Relaxed structures from a DFT study of the reaction O-H* + WF6 → O-WF5* + HF (first ligand exchange) on α-cristobalite SiO2(101) with 2.4 OSiMe3 and 2.4 OH per nm²

They can include metastable forms, forms that only their symmetry keeps from distorting, and reference structures, such as a clean host or a free molecule. Many lattices were held, and may come from another functional. Learned potentials proposed many of the starting structures, and made any amorphous part.

A slab (12 C, 6 F, 48 H, 64 O, 36 Si and 1 W atoms), relaxed in r2SCAN+rVV10 with the first 40 atoms held:
167
Lattice="12.8567 0 0 -2.0524 12.6918 0 0 0 25" pbc="T T F"
H 7.08 2.814 6
H 3.353 5.987 6
H -0.375 9.16 6
H 8.755 12.333 6
H 1.73 0.184 6.474
H 10.859 3.357 6.474
H 7.132 6.53 6.474
H 3.405 9.703 6.474
O 5.86 1.102 7.332
O 2.133 4.275 7.332
O 11.262 7.448 7.332
O 7.535 10.621 7.332
Si 6.589 2.542 7.355
Si 2.862 5.715 7.355
Si -0.866 8.888 7.355
Si 8.264 12.061 7.355
Si 2.254 0.295 7.843
O 9.267 0.518 7.774
Si 11.383 3.467 7.843
O 5.539 3.691 7.774
Si 7.656 6.64 7.843
O 1.812 6.864 7.774
Si 3.929 9.813 7.843
O 10.941 10.037 7.774
O 0 2.816 7.898
O 9.129 5.989 7.898
O 5.402 9.162 7.898
O 1.675 12.335 7.898
Si 5.232 0.017 8.345
O 2.383 1.84 8.29
Si 1.505 3.19 8.345
O 11.512 5.013 8.29
Si 10.634 6.363 8.345
O 7.785 8.186 8.29
Si 6.907 9.536 8.345
O 4.058 11.358 8.29
O 7.806 2.577 8.414
O 4.078 5.75 8.414
O 0.351 8.923 8.414
O 9.481 12.096 8.414
Si 9.102 1.72 8.839
Si 5.38 4.895 8.838
Si 1.648 8.069 8.837
Si 10.778 11.234 8.849
O 10.412 2.668 8.87
O 6.684 5.847 8.866
O 2.957 9.015 8.866
O -0.777 12.197 8.871
O 5.3 0.629 9.839
O 10.647 7.004 9.83
O 6.976 10.17 9.832
O 1.481 3.77 9.877
O 8.887 1.109 10.317
O 5.198 4.286 10.316
O 1.421 7.478 10.316
O 10.586 10.625 10.333
O 5.991 8.158 11.17
O 2.159 11.366 11.194
Si 4.886 0.137 11.322
O 9.805 4.994 11.277
Si 10.344 6.52 11.341
Si 6.579 9.656 11.31
O 0.533 1.895 11.44
Si 1.194 3.381 11.428
O 3.701 6.941 11.512
O 11.11 0.557 11.649
O 7.482 3.82 11.603
Si 5.952 4.313 11.743
Si 2.21 7.515 11.723
O -0.073 10.065 11.73
Si 9.587 1.1 11.765
Si -1.59 10.605 11.8
O 3.786 1.152 11.92
O 5.44 10.624 11.922
O 9.205 7.445 12.024
O 0.135 4.362 12.168
O 11.698 6.638 12.201
Si 5.151 7.206 12.177
O 6.168 0.147 12.301
Si 12.567 0.809 12.278
O 2.562 3.41 12.282
Si 8.946 4.032 12.258
O 2.274 9.016 12.329
O 7.851 9.696 12.293
Si 1.424 10.391 12.262
O 9.686 2.594 12.388
O 5.936 5.808 12.368
O -1.531 12.126 12.389
O 8.76 0.134 12.744
O 5.169 3.301 12.71
Si 3.778 2.486 12.832
O 1.43 6.568 12.755
O 10.407 9.667 12.778
Si 0.018 5.8 12.925
Si 9.045 8.8 12.913
Si 5.348 11.947 12.853
O 5.02 7.858 13.651
H 4.664 8.749 13.744
O 1.436 11.03 13.749
O 8.9 4.607 13.767
O 12.356 1.384 13.851
H 11.627 2.023 13.927
H 8.566 5.496 13.92
H 0.84 11.758 13.964
H -0.161 8.771 14.221
O 3.62 2.069 14.37
O 8.727 8.403 14.426
O 5.136 11.478 14.369
O -0.28 5.714 14.501
F 9.544 11.658 14.689
H 6.145 1.649 14.881
H 2.033 4.737 14.875
F 1.202 0.138 15.02
H 1.108 3.244 14.982
H 11.134 8.428 14.957
H 7.904 1.721 15.109
H 4.715 4.985 15.079
H 2.433 7.208 15.107
C -0.651 8.462 15.149
C 6.964 1.369 15.55
C 1.834 3.868 15.503
F 10.726 1.077 15.593
H 6.144 9.47 15.635
H 7.498 5.703 15.733
Si 0.035 6.834 15.714
W 12.37 0.19 15.84
Si 3.432 2.978 15.757
H 5.788 3.829 15.878
C 4.784 4.258 15.895
H 5.732 7.772 15.883
H -0.462 9.25 15.884
Si 4.989 12.23 15.857
H 9.246 5.787 16.012
C 1.856 7.117 16.032
Si 8.183 8.078 15.966
H 2.563 11.758 16.051
C 6.406 8.57 16.195
C 8.287 6.244 16.266
H 7.321 11.534 16.256
H 1.368 4.219 16.425
F 0.155 1.783 16.507
H 6.833 1.907 16.494
H 1.945 8.074 16.56
F -1.722 11.398 16.606
C 3.459 11.515 16.627
H 2.327 6.352 16.651
H 3.55 10.423 16.652
H 4.673 4.816 16.833
C 6.495 11.862 16.893
H 2.791 0.953 17.027
H 10.299 8.815 17.089
C 3.454 1.806 17.194
H 10.986 6.195 17.181
C 9.228 8.987 17.203
H 9.057 10.065 17.169
H 8.112 6.062 17.333
C -0.782 6.211 17.263
H 6.233 8.772 17.257
H 8.882 0.069 17.416
H 4.459 1.415 17.37
F 11.572 0.021 17.504
H -0.453 5.199 17.514
H 6.32 11.081 17.635
H 3.318 11.859 17.656
H 3.127 2.313 18.107
H -0.523 6.863 18.104
H 8.94 8.651 18.205

A slab (12 C, 6 F, 48 H, 64 O, 36 Si and 1 W atoms), relaxed in r2SCAN+rVV10 with the first 40 atoms held:
167
Lattice="12.8567 0 0 -2.0524 12.6918 0 0 0 25" pbc="T T F"
H 7.08 2.814 6
H 3.353 5.987 6
H -0.375 9.16 6
H 8.755 12.333 6
H 1.73 0.184 6.474
H 10.859 3.357 6.474
H 7.132 6.53 6.474
H 3.405 9.703 6.474
O 5.86 1.102 7.332
O 2.133 4.275 7.332
O 11.262 7.448 7.332
O 7.535 10.621 7.332
Si 6.589 2.542 7.355
Si 2.862 5.715 7.355
Si -0.866 8.888 7.355
Si 8.264 12.061 7.355
Si 2.254 0.295 7.843
O 9.267 0.518 7.774
Si 11.383 3.467 7.843
O 5.539 3.691 7.774
Si 7.656 6.64 7.843
O 1.812 6.864 7.774
Si 3.929 9.813 7.843
O 10.941 10.037 7.774
O 0 2.816 7.898
O 9.129 5.989 7.898
O 5.402 9.162 7.898
O 1.675 12.335 7.898
Si 5.232 0.017 8.345
O 2.383 1.84 8.29
Si 1.505 3.19 8.345
O 11.512 5.013 8.29
Si 10.634 6.363 8.345
O 7.785 8.186 8.29
Si 6.907 9.536 8.345
O 4.058 11.358 8.29
O 7.806 2.577 8.414
O 4.078 5.75 8.414
O 0.351 8.923 8.414
O 9.481 12.096 8.414
Si 9.103 1.719 8.84
Si 5.38 4.895 8.842
Si 1.648 8.07 8.837
Si 10.777 11.233 8.848
O 10.411 2.671 8.87
O 6.684 5.847 8.867
O 2.957 9.015 8.866
O -0.778 12.197 8.871
O 5.318 0.644 9.832
O 10.663 7.03 9.813
O 6.967 10.163 9.838
O 1.463 3.755 9.88
O 8.897 1.106 10.317
O 5.194 4.297 10.327
O 1.421 7.479 10.316
O 10.578 10.609 10.324
O 9.766 5.047 11.243
O 5.953 8.205 11.224
O 2.123 11.415 11.167
Si 4.871 0.176 11.312
Si 10.32 6.569 11.317
Si 6.565 9.696 11.332
Si 1.165 3.426 11.444
O 0.502 1.947 11.546
O 3.682 6.943 11.543
O 11.102 0.554 11.684
O 7.454 3.851 11.651
Si 2.199 7.546 11.728
O -0.074 10.046 11.708
Si 9.589 1.132 11.773
Si 5.92 4.341 11.769
Si -1.587 10.599 11.785
O 3.77 1.211 11.873
O 9.164 7.502 11.947
O 5.445 10.691 11.936
O 0.123 4.454 12.128
Si 8.944 4.064 12.224
O 11.647 6.695 12.211
Si 5.123 7.231 12.216
Si 1.416 10.415 12.23
O 6.127 0.176 12.323
Si 12.557 0.801 12.317
O 9.689 2.644 12.34
O 2.543 3.472 12.284
O 2.299 9.062 12.293
O 7.835 9.737 12.322
O -1.503 12.129 12.34
O 5.921 5.837 12.387
O 5.13 3.339 12.745
O 8.728 0.215 12.767
Si 3.738 2.518 12.822
O 1.386 6.657 12.783
O 10.404 9.681 12.779
Si -0.017 5.867 12.924
Si 9.037 8.82 12.896
Si 5.332 12.007 12.877
O 8.952 4.656 13.749
O 4.978 7.856 13.701
O 1.422 11.055 13.719
H 4.642 8.754 13.803
O 12.338 1.202 13.914
H 8.587 5.531 13.928
H 0.893 11.841 13.895
O 3.527 2.038 14.338
O 8.754 8.329 14.388
H -0.008 8.843 14.394
O 5.136 11.549 14.399
O -0.332 5.759 14.489
F 9.263 11.592 14.691
H 1.783 4.58 14.82
H 5.993 1.678 14.862
H 0.907 3.063 14.91
H 9.944 4.072 14.953
H 11.211 8.516 14.962
H 7.741 1.797 15.152
H 4.433 4.989 15.164
H 2.412 7.108 15.21
C -0.594 8.492 15.249
C 1.604 3.706 15.448
W 11.924 0.439 15.545
F 10.197 1.065 15.511
H 6.298 9.679 15.497
C 6.795 1.423 15.558
H 7.281 5.806 15.603
F -1.277 12.39 15.609
Si 3.237 2.899 15.744
F 10.483 3.762 15.665
Si -0.007 6.803 15.759
H 5.547 3.844 15.922
H 5.719 8.061 15.905
Si 8.177 8.101 15.935
H 2.433 11.742 15.944
Si 4.862 12.288 15.878
C 4.527 4.231 15.951
C 1.82 6.973 16.12
C 6.474 8.813 16.139
H -0.446 9.223 16.052
H 8.967 5.71 16.178
C 8.033 6.272 16.251
H 1.099 4.046 16.353
H 6.618 1.958 16.497
H 3.437 10.421 16.541
C 3.313 11.51 16.545
F 12.476 1.859 16.567
H 7.148 11.559 16.577
H 2.24 6.133 16.677
H 1.953 7.874 16.73
H 4.39 4.745 16.909
H 9.54 9.925 16.912
H 2.586 0.851 16.971
H 10.897 6.063 17.104
C 9.353 8.875 17.144
C 6.271 11.983 17.066
F 9.525 12.222 17.13
C 3.247 1.703 17.159
H 10.314 8.362 17.187
H 6.336 9.128 17.176
C -0.881 6.133 17.254
H 7.666 6.14 17.275
H 4.249 1.315 17.353
H 8.632 0.233 17.528
H -0.534 5.125 17.496
H 3.123 11.814 17.579
H 5.979 11.297 17.865
H 2.897 2.201 18.068
H -0.696 6.774 18.122
H 8.909 8.837 18.145

A slab (12 C, 6 F, 48 H, 64 O, 36 Si and 1 W atoms), relaxed in r2SCAN+rVV10 with the first 40 atoms held:
167
Lattice="12.8567 0 0 -2.0524 12.6918 0 0 0 25" pbc="T T F"
H 7.08 2.814 6
H 3.353 5.987 6
H -0.375 9.16 6
H 8.755 12.333 6
H 1.73 0.184 6.474
H 10.859 3.357 6.474
H 7.132 6.53 6.474
H 3.405 9.703 6.474
O 5.86 1.102 7.332
O 2.133 4.275 7.332
O 11.262 7.448 7.332
O 7.535 10.621 7.332
Si 6.589 2.542 7.355
Si 2.862 5.715 7.355
Si -0.866 8.888 7.355
Si 8.264 12.061 7.355
Si 2.254 0.295 7.843
O 9.267 0.518 7.774
Si 11.383 3.467 7.843
O 5.539 3.691 7.774
Si 7.656 6.64 7.843
O 1.812 6.864 7.774
Si 3.929 9.813 7.843
O 10.941 10.037 7.774
O 0 2.816 7.898
O 9.129 5.989 7.898
O 5.402 9.162 7.898
O 1.675 12.335 7.898
Si 5.232 0.017 8.345
O 2.383 1.84 8.29
Si 1.505 3.19 8.345
O 11.512 5.013 8.29
Si 10.634 6.363 8.345
O 7.785 8.186 8.29
Si 6.907 9.536 8.345
O 4.058 11.358 8.29
O 7.806 2.577 8.414
O 4.078 5.75 8.414
O 0.351 8.923 8.414
O 9.481 12.096 8.414
Si 9.103 1.721 8.836
Si 5.379 4.893 8.844
Si 1.649 8.069 8.84
O 10.41 2.672 8.868
O 6.683 5.847 8.867
O 2.958 9.016 8.868
Si 10.779 11.235 8.856
O -0.773 12.191 8.868
O 5.267 0.634 9.837
O 10.659 7.012 9.827
O 6.949 10.158 9.841
O 1.523 3.797 9.853
O 8.883 1.108 10.307
O 5.192 4.292 10.329
O 1.427 7.483 10.323
O 10.59 10.638 10.347
O 9.639 5.059 11.214
O 5.886 8.219 11.229
Si 4.842 0.185 11.328
O 0.502 1.878 11.31
Si 10.258 6.551 11.321
Si 6.517 9.705 11.33
O 2.124 11.404 11.256
Si 1.135 3.365 11.365
O 11.108 0.557 11.643
O 3.643 6.93 11.646
Si 9.609 1.141 11.745
O 7.4 3.775 11.726
Si 5.886 4.326 11.788
Si 2.147 7.521 11.766
O -0.107 10.085 11.792
Si -1.617 10.657 11.831
O 3.74 1.21 11.909
O 9.145 7.541 11.949
O 5.402 10.715 11.922
O 0.034 4.37 11.997
Si 5.112 7.227 12.249
O 6.134 0.241 12.291
Si 12.558 0.869 12.292
O 9.707 2.653 12.316
O 2.434 3.431 12.323
Si 8.905 4.053 12.252
O 11.564 6.609 12.262
O 7.775 9.746 12.334
Si 1.392 10.412 12.313
O 5.927 5.838 12.377
O 2.222 9.023 12.369
O -1.543 12.169 12.415
O 8.743 0.222 12.74
O 5.028 3.382 12.767
O 1.303 6.584 12.761
O 10.347 9.738 12.811
Si 5.324 12.052 12.833
Si 3.663 2.52 12.854
Si -0.071 5.738 12.86
Si 8.997 8.85 12.899
O 5.053 7.846 13.747
O 12.447 1.466 13.798
O 8.969 4.643 13.759
O 1.426 11.029 13.814
H 12.044 2.334 13.915
H 4.661 8.719 13.866
H 8.492 5.457 13.951
H 0.992 11.875 13.978
O 3.445 2.047 14.374
O -0.316 5.424 14.416
O 8.711 8.389 14.407
H -0.083 8.505 14.417
O 5.115 11.656 14.375
H 7.63 2.042 14.603
H 5.912 1.748 14.899
H 11.092 8.192 14.855
H 3.921 5.08 14.999
H 6.809 6.007 15.057
C -0.738 8.141 15.216
C 6.91 1.65 15.331
H 1.101 3.912 15.365
H 6.325 9.851 15.361
H 9.75 0.214 15.488
H 2.214 6.868 15.526
H 5.318 4.154 15.558
Si -0.213 6.439 15.742
F 10.049 11.145 15.725
F -0.626 12.514 15.721
H 0.898 2.234 15.804
Si 3.265 2.829 15.838
C 4.273 4.392 15.775
Si 5.28 12.579 15.758
C 7.46 6.262 15.901
Si 7.976 8.049 15.856
C 1.453 3.138 16.049
H 8.28 5.543 15.962
H 5.559 8.462 16.129
H -0.637 8.841 16.051
C 6.455 9.087 16.129
H 6.969 2.297 16.212
C 1.542 6.597 16.347
C 7.058 12.569 16.311
F 12.017 0.922 16.606
H 7.411 11.59 16.638
H 3.118 11.758 16.594
H 4.241 4.931 16.727
H 10.52 5.587 16.678
H 1.929 5.695 16.82
H 6.85 6.124 16.801
C 11.554 5.654 17.027
C 4.135 11.796 16.994
W -1.902 12.12 16.99
H 9.249 0.58 17.14
H 3.494 0.702 17.094
H 1.199 3.436 17.071
H 1.584 7.407 17.083
H 10.174 8.021 17.063
H 6.516 9.591 17.098
C 3.875 1.721 17.198
H 4.963 1.667 17.233
H 11.9 4.635 17.227
C 9.164 8.385 17.249
H 4.449 10.768 17.193
H 9.217 9.451 17.471
F -0.924 10.646 17.507
H 4.109 12.334 17.945
H 11.562 6.206 17.971
F 1.081 0.43 18.227
H 3.525 2.102 18.163
H 8.792 7.889 18.152
F 9.71 11.66 18.268
